{"compound": "AlH3Br* ⟶ AlH2Br* + H* at the Al-terminated (110) facet of γ-phase TiAl", "method": "optB88-vdW//rev-vdW-DF2", "remark": "the same calculation in rev-vdW-DF2 missed its lab check; a bond is so stretched that an adsorbate may be little more than its pieces", "ETS − EIS, with the adsorbed reactant as initial state [eV]": 0.18}
{"compound": "reaction Mo(cyclo[C(CH2)CHCHCHCHCH])(PhMe)* → Mo(PhMe)* + cyclo[C(CH2)CHCHCHCHCH]* on Mo(110)", "method": "rev-vdW-DF2", "remark": "this method missed its lab check; the saddle has no imaginary mode on a rigid slab; the barrier may be far too high, as the path may not begin at the reactant's lowest pose", "ETS − EIS, with the adsorbed reactant as initial state [eV]": 1.46}
{"compound": "dissociation of adsorbed RuO4 into adsorbed RuO3 and O on CO-precovered Ru(0001) (7.9 CO per nm²)", "system": "in-plane cell area 1.02 nm²", "method": "rev-vdW-DF2", "remark": "this method missed its lab check on clean surfaces' barriers; a bond is so stretched that an adsorbate may be little more than its pieces; an adsorbed state may be short-lived; it may split as it lands; a ligand has nearly left the adsorbed molecule; the top lies below the separated reactants or products", "ETS − EIS, with the adsorbed reactant as initial state [eV]": -0.04}
{"compound": "the reaction SiClN(C(CH3)(NCH3))(CH3)* → SiN(C(CH3)(NCH3))(CH3)* + Cl* on Si-terminated CoSi2(111)", "method": "optB88-vdW//rev-vdW-DF2", "remark": "the same calculation in rev-vdW-DF2 missed its lab check", "ETS − EIS, with the adsorbed reactant as initial state [eV]": 1.34}